{"formula": "unsupported (110) nanosheet comprising 8 cationic layers of m-Hf0.5Zr0.5O2 (P21/c)", "case": "alternating Hf and Zr planes, 1 HF adsorbed per 38 Å² cell on each surface", "xc": "one-shot HSE06 on r2SCAN+rVV10 orbitals and geometries", "remark": "not checked against measurements; sensitive to the arrangement of H; the k-mesh can miss a band edge", "EA (bulk band edge, higher-vacuum-level surface) [eV]": 2.97, "electron affinity from the bulk CBM at the surface with the lower vacuum level [eV]": 2.88}